Computed values

the reaction HCOOH* → HCO* + OH* on Ru(10-15) precovered with 1.8 (EtCp) per nm², 1.69 nm² cell; r2SCAN+rVV10//rev-vdW-DF2 (remark: the same calculation in rev-vdW-DF2 missed its lab check on clean surfaces' barriers; the clean surface's cell may differ in width); ΔΔE_TS (covered − clean, each vs. gas phase) 0.14 eV